Within r2SCAN+rVV10, a tetragonal KNbO$_{3}$(001) film (space group P4mm) between two short-circuited SrO-terminated SrMoO$_{3}$(001) electrodes (17 cation planes thick, ending in NbO2, cubic perovskite SrMoO3 strained to fit the film, started as one domain, polarity named as it started, at the interface that the polarization points away from) (remark: not checked against measurements; the film split into two opposed domains, so its polarization and field are only means) is found to have a surface density of contacts between the film's Nb and the electrode's Sr of 25.4 per nm², a length of the shortest contact between niobium in the film and strontium in the electrode of 3.47 Å, an avg. contact length, film Nb to electrode Sr of 3.47 Å, a surface density of contacts between the film's K and the electrode's Sr of 6.3 per nm², a length of the shortest contact between potassium in the film and strontium in the electrode of 4.04 Å and an avg. contact length, film K to electrode Sr of 4.04 Å.